Calculated properties

[r2SCAN+rVV10] bare (0001) face of ruthenium, tricarbonyl(trimethylenemethane)ruthenium adsorbed on a full inhibitor layer of 1,2-ethanedithiol (bound by ethanedithiol → C2H5S2* + ½ H2; 3.2 per nm²), simulation cell cross-section 1.57 nm²: d(O_mol···H_inh), shortest = 2.46 angstrom, h(Ru) of the precursor above the uppermost heavy atom of the unperturbed layer = 3.2 angstrom, Bader charge of the adsorbate = -0.05 e